Calculated properties

RbKPdBr4 (Pmmm, orthorhombic) | vdW-DF2 | formation energy per atom: -1.46 eV atom⁻¹
ScTiFe4 (F-43m) | BEEF-vdW (remark: doubtful) | formation energy per atom: -0.26 eV atom⁻¹
Sn2In2STe4 (P-3m1) | LDA (remark: doubtful: it includes the strain energy of another functional's geometry) | formation energy per atom: -0.28 eV atom⁻¹
NaLi2Ac3Sb3H3 (R3, rhombohedral) | PBEsol+SOC (remark: doubtful: it includes the strain energy of another functional's geometry) | formation energy per atom: -0.83 eV atom⁻¹
Nb3V3AlSn (R3, rhombohedral) | PBEsol | formation energy per atom: -0.13 eV atom⁻¹
Ba2SrNa (P4mm, tetragonal) | HSE06 (remark: doubtful: it includes the strain energy of another functional's geometry) | formation energy per atom: 0.01 eV atom⁻¹
Ti6AlIn2N3 (C2/m, monoclinic) | PBEsol | formation energy per atom: -1.20 eV atom⁻¹
BaSrSi8O18 (P312) | SevenNet-0 (machine-learned potential) | formation energy per atom: -2.87 eV atom⁻¹